Simulation summary

Compound	System	Functional	Remark	Result
Gd-substituted polar orthorhombic ZrO2 with Gd on 6.25% of cation sites and 1.56% of the O sites vacant to compensate it	(001) film at -1% biaxial strain, one quasi-random Zr30Gd2O63 cell, uniform polarization reversal through the tetragonal structure	HSE06 on r2SCAN+rVV10 geometries	4f levels left out	theoretical band gap (at the transition state) 5.29 eV
wurtzite AlN:Sc with 41.7% cation substitution and Sc columns running along the c axis	stress-free, Al28Sc20N48 cell, uniform polarization reversal through the layered hexagonal structure	HSE06 on r2SCAN+rVV10 geometries	-	theoretical band gap (at the transition state) 2.30 eV
Gd-substituted polar orthorhombic Hf0.5Zr0.5O2 with Gd on 6.25% of cation sites and 1.56% of the O sites vacant to compensate it	(001) film at +1% biaxial strain, one quasi-random Hf15Zr15Gd2O63 cell, uniform polarization reversal with oxygen crossing the cation planes, through Pbcm	HSE06 on r2SCAN+rVV10 geometries	4f levels left out	theoretical band gap (at the transition state) 4.84 eV
monoclinic (P21/c) HfO2 with La on 6.25% of the cation sites and F on 3.12% of the anion sites	stress-free, one quasi-random Hf30La2O62F2 cell	LDA	not checked against measurements	theoretical band gap (counting any defect levels) 4.02 eV
SrTiO3 (perovskite, 4 f.u. cell, 1 Ta in place of Ti, 1 N in place of O)	lowest arrangement found, stress-free, space group P4	DD-PBE0 on r2SCAN+rVV10 geometries	not checked against measurements	theoretical band gap 2.97 eV
Ba-substituted polar orthorhombic ZrO2 with Ba on 3.12% of cation sites and 1.56% of the O sites vacant to compensate it	stress-free, one quasi-random Zr31BaO63 cell	r²SCAN	not checked against measurements	theoretical band gap (counting any defect levels) 4.22 eV
polar orthorhombic (Pca21) HfO2 with Al on 3.12% of the cation sites and Ta on 3.12% of the cation sites	stress-free, one quasi-random Hf30AlTaO64 cell, uniform polarization reversal with the polar and spacer layers swapping roles	HSE06 on r2SCAN+rVV10 geometries	-	theoretical band gap (at the transition state) 5.79 eV
Zn and Si co-doped wurtzite AlN (25% and 25% of cation sites, respectively)	stress-free, one quasi-random Al24Zn12Si12N48 cell, lowest unconstrained path found for polarization reversal in 48 formula units	HSE06 on r2SCAN+rVV10 geometries	-	theoretical band gap (at the transition state) 3.10 eV
polar orthorhombic (Pca21) ZrO2 with Ti on 6.25% of the cation sites	clamped to the polar phase's (111) plane at -1% biaxial strain, in its own lowest orientation, one quasi-random Zr30Ti2O64 cell	LDA	not checked against measurements	theoretical band gap (counting any defect levels) 3.08 eV
tetragonal (P42/nmc) HfO2 with La on 6.25% of the cation sites, Y on 6.25% of the cation sites and compensating vacancies on 3.12% of the O sites	stress-free, one quasi-random Hf28La2Y2O62 cell	HSE	not checked against measurements; the tetragonal cell is distorted, and is tetragonal only on average	theoretical band gap (counting any defect levels) 5.91 eV
B-doped wurtzite AlN with B on 4.17% of cation sites	(0001) film at -2% biaxial strain, one quasi-random Al46B2N48 cell, lowest unconstrained path found for polarization reversal in 48 formula units	HSE06 on r2SCAN+rVV10 geometries	-	theoretical band gap (at the transition state) 5.46 eV
ZrO2 in space group Pca2₁ (No. 29)	(001) film at 0% biaxial strain, uniform polarization reversal with oxygen crossing the cation planes, through Pbcm	HSE06 on r2SCAN+rVV10 geometries	-	theoretical band gap (at the transition state) 5.54 eV
TiO2 (anatase, 8 f.u.) with Ga on 1 of the Ti sites and 1 Li in interstitial positions	lowest arrangement found, stress-free, space group P222	HSE06 on r2SCAN+rVV10 geometries	not checked against measurements	theoretical band gap 3.57 eV
centrosymmetric orthorhombic (Pbcn) HfO2 with Gd dopants on 3.12% and Nb dopants on 3.12% of the metal sites	stress-free, one quasi-random Hf30GdNbO64 cell	HSE06 on r2SCAN+rVV10 geometries	not checked against measurements; 4f levels left out	theoretical band gap (counting any defect levels) 5.22 eV
monoclinic P21/c phase of ZrO2 with 6.25% substitutional Mo on the cation sublattice, compensated by vacancies on 3.12% of the same sublattice	stress-free, one quasi-random Zr29Mo2O64 cell	HSE	not checked against measurements	theoretical band gap (counting any defect levels) 3.43 eV
tetragonal (P42/nmc) HfO2 with Zr on 50% of the cation sites, with the dopants filling adjacent cation planes in turn, normal to the polar phase's c axis	stress-free, Hf16Zr16O64 cell	HSE06 on r2SCAN+rVV10 geometries	-	theoretical band gap (counting any defect levels) 5.94 eV
wurtzite Al0.67Sc0.33N with Ca on 4.17% of the cation sites and O on 4.17% of the anion sites	stress-free, one quasi-random Al30Sc16Ca2N46O2 cell, lowest unconstrained path found for polarization reversal in 48 formula units	HSE06 on r2SCAN+rVV10 geometries	-	theoretical band gap (at the transition state) 3.52 eV
rutile-structured TiO2 with Ti-site Hf substitution (1 in 8 f.u.)	(101) film clamped to the lattice of IrO2, space group P-1	HSE06 on r2SCAN+rVV10 geometries	not checked against measurements; for one orientation of the dopants	theoretical band gap 3.54 eV
Sc-doped wurtzite AlN with Sc on 50% of cation sites	stress-free, one quasi-random Al24Sc24N48 cell	HSE06 on r2SCAN+rVV10 geometries	this method missed its lab check	theoretical band gap (counting any defect levels) 3.60 eV
polar orthorhombic (Pca21) ZrO2 with Ge on 6.25% of the cation sites	(111) film at -2% biaxial strain, one quasi-random Zr30Ge2O64 cell, lowest unconstrained path found for polarization reversal in 32 formula units	HSE06 on r2SCAN+rVV10 geometries	-	theoretical band gap (at the transition state) 5.48 eV
oxygen-deficient ferroelectric o-phase Hf0.75Zr0.25O2 (Pca2_1), uncompensated, O-site vacancy fraction 6.25%	stress-free, one quasi-random Hf24Zr8O60 cell	GGA-PBEsol	not checked against measurements	theoretical band gap (counting any defect levels) 0.79 eV
TiO2:Y,Mo (rutile, 2 Y_Ti + 1 Mo_Ti in 8 f.u.)	lowest arrangement found, stress-free, space group Imm2	HSE06 on r2SCAN+rVV10 geometries	not checked against measurements	theoretical band gap 3.90 eV
rutile TiO2 with 2 La for Ti and 1 O vacancy in 8 formula units	lowest arrangement found, (101) film clamped to the lattice of MoO2, space group P1	DD-PBE0 on r2SCAN+rVV10 geometries	not checked against measurements; the rutile cell is probably only metastable; the rutile cell is partly reconstructed; for one orientation of the dopants	theoretical band gap 4.67 eV
Mg and Ta co-doped wurtzite AlN (16.7% and 8.33% of cation sites, respectively)	(0001) film at -1% biaxial strain, one quasi-random Al36Mg8Ta4N48 cell	GGA-PBEsol	the same calculation in HSE06 missed its lab check	theoretical band gap (counting any defect levels) 1.89 eV